Calculated properties

- Cu1 S3 Sn1 Y1 in P2_1/m: r2SCAN rms deviation of sulfur atoms from their equilibrium positions along one axis at 0 K 5.3 pm, rms deviation of sulfur atoms from their equilibrium positions along one axis at room temperature 10.4 pm, rms deviation of copper atoms from their equilibrium positions along one axis at 0 K 5.4 pm, rms deviation of copper atoms from their equilibrium positions along one axis at room temperature 12.9 pm, rms deviation of yttrium atoms from their equilibrium positions along one axis at 0 K 4.1 pm, rms deviation of yttrium atoms from their equilibrium positions along one axis at room temperature 9.8 pm
- α-ZnP2: r2SCAN rms deviation of phosphorus atoms from their equilibrium positions along one axis at 0 K 4.7 pm, rms deviation of phosphorus atoms from their equilibrium positions along one axis at room temperature 7.9 pm, rms deviation of zinc atoms from their equilibrium positions along one axis at 0 K 4.5 pm, rms deviation of zinc atoms from their equilibrium positions along one axis at room temperature 9.0 pm
- ordered Sn0.75Ge0.25Te in R3m: r2SCAN rms deviation of germanium atoms from their equilibrium positions along one axis at 0 K 5.2 pm, rms deviation of germanium atoms from their equilibrium positions along one axis at room temperature 14.0 pm, rms deviation of tin atoms from their equilibrium positions along one axis at 0 K 4.6 pm, rms deviation of tin atoms from their equilibrium positions along one axis at room temperature 12.7 pm, rms deviation of tellurium atoms from their equilibrium positions along one axis at 0 K 4.2 pm, rms deviation of tellurium atoms from their equilibrium positions along one axis at room temperature 11.6 pm
- Ge2 In1 O8 Ta1 in I-4m2: r2SCAN rms deviation of tantalum atoms from their equilibrium positions along one axis at 0 K 2.5 pm, rms deviation of tantalum atoms from their equilibrium positions along one axis at room temperature 5.0 pm
- Ag2 Al1 B1 S4 in I-4: r2SCAN rms deviation of silver atoms from their equilibrium positions along one axis at 0 K 5.3 pm, rms deviation of silver atoms from their equilibrium positions along one axis at room temperature 15.3 pm
- B1 S2 in P2_1/c: r2SCAN rms deviation of boron atoms from their equilibrium positions along one axis at 0 K 6.5 pm, rms deviation of boron atoms from their equilibrium positions along one axis at room temperature 13.6 pm, rms deviation of sulfur atoms from their equilibrium positions along one axis at 0 K 6.2 pm, rms deviation of sulfur atoms from their equilibrium positions along one axis at room temperature 15.3 pm
- In1 P1 S1 Se3 in P1: r2SCAN rms deviation of phosphorus atoms from their equilibrium positions along one axis at 0 K 4.8 pm, rms deviation of phosphorus atoms from their equilibrium positions along one axis at room temperature 11.0 pm, rms deviation of sulfur atoms from their equilibrium positions along one axis at 0 K 5.8 pm, rms deviation of sulfur atoms from their equilibrium positions along one axis at room temperature 13.1 pm, rms deviation of selenium atoms from their equilibrium positions along one axis at 0 K 4.9 pm, rms deviation of selenium atoms from their equilibrium positions along one axis at room temperature 13.1 pm
- Hf3 O8 Sr2 in C2/m: r2SCAN rms deviation of oxygen atoms from their equilibrium positions along one axis at 0 K 5.4 pm, rms deviation of oxygen atoms from their equilibrium positions along one axis at room temperature 8.4 pm, rms deviation of strontium atoms from their equilibrium positions along one axis at 0 K 3.9 pm, rms deviation of strontium atoms from their equilibrium positions along one axis at room temperature 8.1 pm, rms deviation of hafnium atoms from their equilibrium positions along one axis at 0 K 2.9 pm, rms deviation of hafnium atoms from their equilibrium positions along one axis at room temperature 7.0 pm
- As4 Cd1 Mg1 Sn2 in I-4: r2SCAN rms deviation of magnesium atoms from their equilibrium positions along one axis at 0 K 6.1 pm, rms deviation of magnesium atoms from their equilibrium positions along one axis at room temperature 12.2 pm, rms deviation of arsenic atoms from their equilibrium positions along one axis at 0 K 4.4 pm, rms deviation of arsenic atoms from their equilibrium positions along one axis at room temperature 10.7 pm, rms deviation of cadmium atoms from their equilibrium positions along one axis at 0 K 4.6 pm, rms deviation of cadmium atoms from their equilibrium positions along one axis at room temperature 13.1 pm
- ordered Ge0.75Si0.25O2 in P3_221: r2SCAN rms deviation of oxygen atoms from their equilibrium positions along one axis at 0 K 6.2 pm, rms deviation of oxygen atoms from their equilibrium positions along one axis at room temperature 12.0 pm, rms deviation of silicon atoms from their equilibrium positions along one axis at 0 K 4.4 pm, rms deviation of silicon atoms from their equilibrium positions along one axis at room temperature 9.3 pm, rms deviation of germanium atoms from their equilibrium positions along one axis at 0 K 3.9 pm, rms deviation of germanium atoms from their equilibrium positions along one axis at room temperature 9.4 pm
- Pr2(C2O4)(HPO3)2·4H2O in P-1: r2SCAN (remark: The zero-point shift is larger than 1.5 eV, far beyond any that we have tested, so it's doubtful; By 300 K the gap moves by over half of itself, which is too much for a theory of second order) rms deviation of phosphorus atoms from their equilibrium positions along one axis at 0 K 4.7 pm, rms deviation of phosphorus atoms from their equilibrium positions along one axis at room temperature 10.2 pm, rms deviation of praseodymium atoms from their equilibrium positions along one axis at 0 K 3.4 pm, rms deviation of praseodymium atoms from their equilibrium positions along one axis at room temperature 9.0 pm
- Ba1 Cu1 S3 Y1 in Cmcm: r2SCAN rms deviation of barium atoms from their equilibrium positions along one axis at 0 K 4.1 pm, rms deviation of barium atoms from their equilibrium positions along one axis at room temperature 10.9 pm
- Ba3 Na1 Nb1 O6 in R-3c: r2SCAN rms deviation of barium atoms from their equilibrium positions along one axis at 0 K 3.6 pm, rms deviation of barium atoms from their equilibrium positions along one axis at room temperature 8.4 pm
- Ga3AlN4 in Cm: r2SCAN rms deviation of nitrogen atoms from their equilibrium positions along one axis at 0 K 4.8 pm, rms deviation of nitrogen atoms from their equilibrium positions along one axis at room temperature 6.1 pm, rms deviation of aluminum atoms from their equilibrium positions along one axis at 0 K 4.2 pm, rms deviation of aluminum atoms from their equilibrium positions along one axis at room temperature 5.7 pm, rms deviation of gallium atoms from their equilibrium positions along one axis at 0 K 3.5 pm, rms deviation of gallium atoms from their equilibrium positions along one axis at room temperature 5.7 pm
- diamond-cubic Ge: r2SCAN rms deviation of germanium atoms from their equilibrium positions along one axis at 0 K 4.1 pm, rms deviation of germanium atoms from their equilibrium positions along one axis at room temperature 8.5 pm
- ordered GeTe0.75Se0.25 in R3m: r2SCAN rms deviation of germanium atoms from their equilibrium positions along one axis at 0 K 4.9 pm, rms deviation of germanium atoms from their equilibrium positions along one axis at room temperature 11.8 pm, rms deviation of selenium atoms from their equilibrium positions along one axis at 0 K 4.8 pm, rms deviation of selenium atoms from their equilibrium positions along one axis at room temperature 12.1 pm, rms deviation of tellurium atoms from their equilibrium positions along one axis at 0 K 4.0 pm, rms deviation of tellurium atoms from their equilibrium positions along one axis at room temperature 10.2 pm
- Ba2 Hf1 O6 Pd1 in Fm-3m: r2SCAN rms deviation of hafnium atoms from their equilibrium positions along one axis at 0 K 2.6 pm, rms deviation of hafnium atoms from their equilibrium positions along one axis at room temperature 5.2 pm
- hexagonal ZnTe in P6_3mc: r2SCAN rms deviation of zinc atoms from their equilibrium positions along one axis at 0 K 5.0 pm, rms deviation of zinc atoms from their equilibrium positions along one axis at room temperature 12.5 pm, rms deviation of tellurium atoms from their equilibrium positions along one axis at 0 K 3.9 pm, rms deviation of tellurium atoms from their equilibrium positions along one axis at room temperature 10.7 pm
- Cu1 In1 Mg2 S4 in I-42m: r2SCAN rms deviation of magnesium atoms from their equilibrium positions along one axis at 0 K 5.9 pm, rms deviation of magnesium atoms from their equilibrium positions along one axis at room temperature 11.0 pm, rms deviation of sulfur atoms from their equilibrium positions along one axis at 0 K 5.3 pm, rms deviation of sulfur atoms from their equilibrium positions along one axis at room temperature 10.2 pm, rms deviation of copper atoms from their equilibrium positions along one axis at 0 K 5.7 pm, rms deviation of copper atoms from their equilibrium positions along one axis at room temperature 13.9 pm
- Ruddlesden-Popper Sr2TiO4 in I4/mmm: r2SCAN rms deviation of oxygen atoms from their equilibrium positions along one axis at 0 K 6.0 pm, rms deviation of oxygen atoms from their equilibrium positions along one axis at room temperature 8.8 pm, rms deviation of titanium atoms from their equilibrium positions along one axis at 0 K 3.7 pm, rms deviation of titanium atoms from their equilibrium positions along one axis at room temperature 6.2 pm, rms deviation of strontium atoms from their equilibrium positions along one axis at 0 K 4.0 pm, rms deviation of strontium atoms from their equilibrium positions along one axis at room temperature 7.9 pm
- N5 Ta3 in Cmcm: r2SCAN rms deviation of nitrogen atoms from their equilibrium positions along one axis at 0 K 5.2 pm, rms deviation of nitrogen atoms from their equilibrium positions along one axis at room temperature 6.9 pm, rms deviation of tantalum atoms from their equilibrium positions along one axis at 0 K 2.7 pm, rms deviation of tantalum atoms from their equilibrium positions along one axis at room temperature 5.4 pm
- SrSi2O5 in Cmce: r2SCAN rms deviation of oxygen atoms from their equilibrium positions along one axis at 0 K 5.0 pm, rms deviation of oxygen atoms from their equilibrium positions along one axis at room temperature 6.8 pm, rms deviation of silicon atoms from their equilibrium positions along one axis at 0 K 3.9 pm, rms deviation of silicon atoms from their equilibrium positions along one axis at room temperature 5.7 pm, rms deviation of strontium atoms from their equilibrium positions along one axis at 0 K 4.0 pm, rms deviation of strontium atoms from their equilibrium positions along one axis at room temperature 8.0 pm
- orthorhombic inverse perovskite Sr3SiO: r2SCAN rms deviation of oxygen atoms from their equilibrium positions along one axis at 0 K 6.1 pm, rms deviation of oxygen atoms from their equilibrium positions along one axis at room temperature 9.1 pm, rms deviation of silicon atoms from their equilibrium positions along one axis at 0 K 6.0 pm, rms deviation of silicon atoms from their equilibrium positions along one axis at room temperature 10.9 pm, rms deviation of strontium atoms from their equilibrium positions along one axis at 0 K 4.6 pm, rms deviation of strontium atoms from their equilibrium positions along one axis at room temperature 11.1 pm
- Ag2 Cd1 Ga2 S8 Zn3 in P1: r2SCAN rms deviation of sulfur atoms from their equilibrium positions along one axis at 0 K 5.1 pm, rms deviation of sulfur atoms from their equilibrium positions along one axis at room temperature 10.1 pm, rms deviation of zinc atoms from their equilibrium positions along one axis at 0 K 4.9 pm, rms deviation of zinc atoms from their equilibrium positions along one axis at room temperature 11.1 pm, rms deviation of gallium atoms from their equilibrium positions along one axis at 0 K 4.3 pm, rms deviation of gallium atoms from their equilibrium positions along one axis at room temperature 9.6 pm